Sr2Se3 (C2/c, #15) by r2SCAN+rVV10 -> 46 component of the elastic stiffness tensor in Voigt notation -4.0 GPa
Ti2IrSe6 (C2/m, #12) by r2SCAN+rVV10 (remark: metallic, and in good metals electrons carry most of the heat) -> Pugh's ratio B/G 1.91, longitudinal sound velocity 3.19 km s⁻¹, transverse sound velocity 1.77 km s⁻¹, average sound velocity 1.97 km s⁻¹, Debye temperature 210 K, lower limit of lattice thermal conductivity 0.48 W/m-K